| formula | case | functional | remark | Rh-C distance in the transition state (breaking bond) [Å] | C-O distance in the transition state (forming bond) [Å] | magnitude of the transition state's imaginary frequency (rigid slab) [cm-1] | net Bader charge on the adsorbate in the transition state [e] | zero-point correction to the forward barrier [eV] |
|---|---|---|---|---|---|---|---|---|
| reaction Rh(CH2CHCHCH2)(Cp)* + O* → Rh(Cp)* + CH2CHCHCH2O* on Rh(211) precovered with 7.9 O per nm² | 1.78 nm² cell | rev-vdW-DF2 | the layer rearranges into a higher form than its reference, and a lower one may exist | 3.19 | 2.15 | 282 | -0.13 | -0.02 |